First-principles data

The (101) surface of Au4Cu (space group I4/mmm) (11.3 Å film) was studied in PBEsol, where its work function equals 5.06 eV.

A slab model of the (0001) surface of NbCo3 (ca. 14 Å thick, outermost cobalt exchanged for rhodium) was studied in PBEsol, where its work function equals 5.25 eV.

Neutral W on the Ta site in TaW2Mo3 (space group P4/mmm) (cell size N_atoms = 24) was studied in SG4, where its density of states within about 0.4 eV of the Fermi level equals 0.502 states/eV per atom.

Within PBEsol, Ti2WCu (space group P4/mmm) is found to have an elastic constant C13 of 116.3 GPa, an elastic constant C33 of 220.7 GPa, an elastic constant C44 of 65.99 GPa, a Poisson's ratio (Hill average) of 0.338, a longitudinal speed of sound in a polycrystal of 5.038 km/s and a transverse speed of sound in a polycrystal of 2.494 km/s.

Within SevenNet-l3i5+D3(BJ) (machine-learned potential), a P dopant on a S site (next to 2 In and 1 Sc) in ScInS3 (space group Cc) (1 out of 18) is found to have a substitution energy of 2.13 eV.

Within PBEsol, a (100)-oriented MgZn2S2Se surface (space group Imm2) (11.7 Å thick) is found to have a surface energy of 0.47 J/m².

Within HSEsol, a neutral O monovacancy (site 4 of 5) in Li2UMo2O10 (space group P-1) (cell size N_atoms = 30) is found to have a calculated widest gap near the Fermi level of 3.062 eV and a calculated gap between filled and empty levels of 1.530 eV.

Within r2SCAN, Al substituting for Zn in CaZnF5 (space group C2/c) (1 in 4) is found to have a lattice constant a of 8.929 Å, a lattice constant b of 6.300 Å, a lattice constant c of 7.697 Å, a mean distance from the doped site to its 6 nearest neighbours of 1.811 Å and a change in volume per atom of -2.009 %.